According to r2SCANh, of the electrons alone, at long wavelengths, AcGaO3 in R-3c has a birefringence Δn of 0.011 and a n of 2.076.
At the DFT (r2SCAN) level, Ba5Bi6O18 in P321 shows a modulus of rigidity of 59 GPa and a modulus of elasticity in tension of 152 GPa.
At the r2SCAN+rVV10 level, the (01-18) face of ZnAlAsSe in R3m, rhombohedral shows a surface formation energy of 0.78 J m⁻².
According to r2SCAN+U, Cu3PdO3 in C2/c has a bulk elastic modulus of 141 GPa.
At the r2SCAN, of the electrons alone, at long wavelengths level, Sc4Hf3O12 in P-1, triclinic shows a birefringence Δn of 0.032 and a n of 2.113.
At the DFT (r2SCAN) level, AlGePN4 in I212121 shows a bulk elastic modulus of 228 GPa.
According to DFT (r2SCAN), CaAgI3 in C2/m has a density of 4.31 g/cm^3, an energy above the convex hull of competing phases of 13 meV/atom and an E_coh of 2.98 eV/atom.
At the DFT (r2SCAN) level, IrGaSi6 in R-3m, rhombohedral shows a density of 4.81 g/cm^3, an energy above the convex hull of competing phases of 71 meV/atom, an E_coh of 4.90 eV/atom and a total DOS at the Fermi energy of 0.14 per eV per atom.
At the Boltzmann equation in r2SCAN level, Sc2(CN2)3 in R-3c (temperature: 300) shows a κ_l,avg at room temperature (r²SCAN) of 4.8 W/(m·K), a lattice thermal conductivity along the least conductive direction at room temperature (BTE, r2SCAN) of 4.11 W/(m·K), a κ_L,max/κ_L,min at room temperature (r2SCAN, BTE) of 1.53, an average phonon broadening relative to mode frequency at room temperature from the BTE with the r2SCAN functional of 2.14 % and a r2SCAN BTE coherent share of κ_lat at room temperature of 9.92 %.
At the DFT (r2SCAN) level, La2NiZnP4 in I-42d shows a density of 5.64 g/cm^3, an E_coh of 4.46 eV/atom and a total DOS at the Fermi energy of 0.229 per eV per atom.
According to r2SCAN+rVV10, Cs2AgTaTe4 in P-1, triclinic has a volume of 39.5 A^3/atom.
According to DFT (r2SCAN), LiPd3H4 in Pbam has a logarithmic average phonon frequency ω_log in r2SCAN of 18.5 meV, an intrinsic London penetration depth calculated with r²SCAN of 60 nm, a ξ_0 (clean limit, r2SCAN) of 49 nm, a r2SCAN superconducting gap anisotropy on the Fermi surface of 59 % and a r2SCAN product λ⟨ω²⟩ of EPC constant and mean square phonon frequency of 2727 meV².
According to r2SCAN with independent particles and HSE06's gap, at 589 nm, Cu2CdSiSeS3 in Cm, monoclinic has an optical birefringence at λ = 589 nm (provided ħω is below the direct bandgap) of 0.080 and an index of refraction at λ = 589 nm (if hν is below the direct bandgap) of 2.78.
At the Boltzmann equation in r2SCAN+U level, CoCrB2O6 in C2/c (remark: without scattering by spins) shows a lattice thermal conductivity anisotropy κ_max/κ_min at room temperature (r2SCAN+U, BTE) of 1.37, a lattice thermal conductivity along the least conductive direction at room temperature (BTE, r2SCAN+U) of 29.70 W/(m·K) and an average κ_lat (r2SCAN+U, 300 K) of 34.4 W/(m·K).
At the DFT (r2SCAN) level, BeSiAs2 in P-42c (temperature: 300) shows a lattice contribution to the thermal conductivity at room temperature, maximized over direction (Boltzmann equation, r2SCAN functional) of 110.52 W/(m·K), a direction-averaged phonon thermal conductivity of the isotopically pure crystal at room temperature from the Boltzmann transport equation with r2SCAN of 110.34 W/(m·K), a 4ph scattering rate Γ_4ph normalised by the total rate for heat-carrying modes at room temperature (BTE with r2SCAN force constants) of 11.9 %, a phonon mean free path at which the normalized cumulative κ_L reaches 0.5 (BTE with r2SCAN, T = 300 K) of 392.8 nm, a lattice thermal conductivity along the a axis at room temperature from the Boltzmann transport equation with r2SCAN of 108.12 W/(m·K) and a lattice thermal conductivity along the b axis at room temperature (BTE, r2SCAN) of 108.12 W/(m·K).
According to Boltzmann equation in r2SCAN, TlPb6BiNiSi6O21 in R32, rhombohedral (remark: without scattering by spins) has a κ_L,max/κ_L,min at room temperature (r2SCAN, BTE) of 1.40, a lattice thermal conductivity along the least conductive direction at room temperature (BTE, r2SCAN) of 0.61 W/(m·K) and an average κ_L at room temperature (BTE, r2SCAN) of 0.69 W/(m·K).